We ran CCSD(T)//ωB97X-D3(BJ) on the gas-phase DEA reaction RhF3 + e⁻ → RhF2 + F⁻ (remark: not checked against measurements) and found that its thermochemical threshold energy at 0 K is -0.83 eV.
When the AlH(CH3)2Cl* → AlH(CH3)Cl* + CH3* step on the Al-terminated (110) facet of γ-TiAl is calculated with harmonic transition-state theory on RPBE//rev-vdW-DF2 (remark: a lower path, on which other bonds change too, may exist; further bonds break past the saddle), the log10 of the backward rate constant in s⁻¹ (300 °C, per site at unit coverages) is 6.3.
When HfCuGa in P6_3/mmc (relaxed using the r2SCAN functional) is calculated with r2SCAN + spin-orbit coupling + Boltzmann transport with a constant mean free path (remark: not checked against measurements; the lattice has imaginary phonons at 295 K in one or more functionals), the transverse orbital magnetoresistance Δρ/ρ (averaged over three axes, with field times mean free path at 100 T nm) is 2.0 %, the transverse orbital magnetoresistance Δρ/ρ (averaged over three axes, with field times mean free path at 1000 T nm) is 42 %, the longitudinal orbital magnetoresistance Δρ/ρ (averaged over three axes, with field times mean free path at 100 T nm) is 0.84 % and the longitudinal orbital magnetoresistance Δρ/ρ (averaged over three axes, with field times mean free path at 1000 T nm) is 15 %.
We ran r2SCAN with HSE06 band edges on the chlorine interstitial in diamond-cubic Ge in Fd-3m (best-case growth conditions for incorporation, μ_Cl = -1.37 eV with the elemental standard state as zero) (remark: an unsure finite-size correction; a lower state may be missing; not checked against measurements) and found that its formation energy with Fermi level at valence band top (charge +1) is 2.89 eV and its formation energy with Fermi level in mid gap is 3.27 eV.